DFT results

The (100) surface of β-RbCrCl3 in C2/m (12.0 Å film) was studied in HSE (remark: not the ground state), where its ⟨d_NN⟩ equals 2.579 Å, its film thickness measured between the outermost atomic centers equals 10.23 Å and its separation of the closest pair of atoms equals 2.372 Å.
The (11-20) surface of CdAl4As4Se in R3m (6.1 Å film) was studied in HSE, where its ⟨d_NN⟩ equals 2.438 Å, its film thickness measured between the outermost atomic centers equals 4.627 Å and its separation of the closest pair of atoms equals 2.342 Å.
Within r²SCAN, the (1 1 0) Bi₃Te₂Se₂ surface in C2/m, #12 (12.5 Å film) is found to have a ⟨d_NN⟩ of 2.875 Å, a film thickness measured between the outermost atomic centers of 11.10 Å and a separation of the closest pair of atoms of 2.736 Å.
Within HSE, the (001) surface of NaCuZrTe3 in Pnma (10.8 Å film) is found to have a ⟨d_NN⟩ of 2.765 Å, a film thickness measured between the outermost atomic centers of 10.05 Å and a separation of the closest pair of atoms of 2.516 Å.
A 2D sheet of ordered PbS₀.₅Te₀.₂₅Se₀.₂₅ was studied in r²SCAN, where its ⟨d_NN⟩ equals 2.766 Å, its distance between the outermost atomic planes equals 3.103 Å, its a-axis lattice constant equals 8.970 Å, its lattice constant b equals 17.45 Å, its mean Se–neighbor distance (5 nearest neighbors) equals 3.013 Å and its mean Te–neighbor distance (5 nearest neighbors) equals 3.163 Å.
the (0 1 0) ordered Hg₀.₅Zn₀.₅S surface in Cm, #8 (3.9 Å film) was studied in HSE, where its ⟨d_NN⟩ equals 2.315 Å, its film thickness measured between the outermost atomic centers equals 2.537 Å and its separation of the closest pair of atoms equals 2.258 Å.
the (0 1 0) In₂AlSb₃ surface in Cm, #8 (5.8 Å film) was studied in GGA-PBEsol, where its ⟨d_NN⟩ equals 2.925 Å, its film thickness measured between the outermost atomic centers equals 3.584 Å and its separation of the closest pair of atoms equals 2.827 Å.
the (1 1 0) Ga₂Al₃O₈ surface in C2/m, #12 (14.5 Å film) was studied in r²SCAN, where its ⟨d_NN⟩ equals 1.827 Å, its film thickness measured between the outermost atomic centers equals 13.70 Å and its separation of the closest pair of atoms equals 1.769 Å.